Computed values

At the rev-vdW-DF2 level, adsorbed atomic W on Si-terminated tetragonal-phase WSi<sub>2</sub>(112) precovered with 14.5 × 10¹⁴ Si atoms/cm² (1.24 nm² of surface per periodic cell) (remark: an adsorbed state may be short-lived; the search may have missed a lower arrangement of the layer) shows a minimum adsorbate–surface W–Si distance of 2.48 Å.